{"formula": "MoF6-treated amorphous HfO2 (6.7 OH/nm², bearing MoF5* and F*, with one O transferred from the surface to Mo in the optimized geometry)", "case": "reaction MoOF5* + H2 → MoHOF4* + HF, supercell area 1.19 nm², p_gas = 10 Pa", "xc": "transition-state theory on HSE06-D3(BJ)//r2SCAN+rVV10", "remark": "not checked against measurements; a higher saddle may lie on the way; an unconfirmed saddle; one patch of a glass that a learned potential made; the precursor's own reaction is doubtful; with estimated vibrations", "lg(r_net / s⁻¹) per site, competing pathways excluded, T = 150 °C": -14.0, "lg(r_net / s⁻¹) per site, competing pathways excluded, T = 250 °C": -10.6, "lg(r_net / s⁻¹) per site, competing pathways excluded, T = 350 °C": -8.2, "lg(r_net / s⁻¹) per site, competing pathways excluded, T = 450 °C": -6.5}
{"formula": "intermediate in the aqueous oxidation of the Si-Si bond of SiH(OH)-SiH2 in the ring SiH(OH)(SiH2)4 (a cluster model of amorphous silicon) by H2O2", "case": "3 further explicit waters, etchant at 1 mol/L, multistep oxidation; at this point: adduct", "xc": "B3LYP-D4/C-PCM", "d(Si–Si) for the bond to the leaving group [Å]": 2.417}
{"formula": "bare W(110) surface", "case": "1,2-ethanedithiol adsorbed, simulation cell cross-section 1.13 nm²", "xc": "RPBE//r2SCAN+rVV10", "remark": "not checked against measurements", "energy of molecular adsorption, with negative values meaning bound [eV]": -1.38}
{"formula": "a-In–Ga–Zn–O with cation ratio In:Ga:Zn = 2:1:1", "case": "O atom (bonded to 3 Ga; 2.74 Å from the defect) at an O vacancy holding two H (charge 0; as two H on metals; the missing O was bonded to 2 Ga and 1 Zn; nearest metals Ga at 1.9 Å, Zn at 1.9 Å, Ga at 2.2 Å, Ga at 2.8 Å and In at 3.6 Å)", "xc": "r²SCAN", "remark": "such values missed their lab check; a learned potential made the glass; includes a lasting rearrangement of the glass", "oxygen-17 quadrupolar coupling C_Q [MHz]": 5.15, "electric-field-gradient (EFG) asymmetry η": 0.23}